Within r²SCAN, LiSr2IrO6 (No. 1) (remark: the crystal is unstable) is found to have an O2 release energy of -4.86 eV per molecule.

Ba7SrCo4Sb4O24 (No. 38) was studied in r2SCAN+U (remark: the crystal is unstable), where its O2 release energy equals -9.56 eV per molecule.

Within r2SCAN+U, WAs2O7 (No. 5) (remark: the crystal is unstable) is found to have an O2 release energy of 1.08 eV per molecule.

MnSn3O8 (No. 47) was studied in r2SCAN+rVV10 (remark: the crystal is unstable), where its O2 release energy equals 1.88 eV per molecule.